Calculated properties

* CoCu (001) surface (#10), d_slab = 12.1 Å: MACE-MPA-0 (machine-learned potential) surface energy σ 1.60 J/m2
* MnPtAs (F-43m), (110) surface, 10.5 Å film: GGA-PBE (remark: doubtful: it includes the strain energy of another functional's geometry) surface energy σ 1.02 J/m2